Computed values

formula, system, functional, remark, nuclear quadrupole coupling constant C_Q of ¹⁷O [MHz]
low-density a-InGaZnO4 model with ρ = 5.53 g·cm⁻³, "O atom (bonded to 1 In, 1 Ga and 2 Zn at 1.86 to 2.16 Å), quenched structure 4, no defects", HSE06 on r2SCAN geometries, such values missed their lab check; a learned potential made the glass, 3.34